DFT results

crystal  system  theory  remark  ¹⁷O QCC (C_Q) [MHz]
amorphous InGaZnO4  O atom (bonded to 1 In, 1 Ga and 1 Zn; 3.66 Å from the defect) at an O vacancy (charge 0; the missing O was bonded to 2 In and 1 Ga; nearest metals In at 1.4 Å, Ga at 1.7 Å, In at 2.2 Å, Ga at 3.7 Å and Ga at 3.7 Å)  HSE06 on r2SCAN geometries  such values missed their lab check; a learned potential made the glass  5.94